According to r2SCAN meta-GGA, tetragonal CrNb4Si3 (space group I4/mcm) has a principal plasma energy ratio ħω_p,mid/ħω_p,max of 1, an α_sol (flat surface) of 42 %, a visible light transmission (VLT) at 200 nm film thickness of 0.00 %, a plasmonic quality factor −ε1/ε2 at 555 nm of 0.00, a R at 555 nm of 54 % and an absolute reflectance anisotropy between polarizations at 555 nm of 3 points.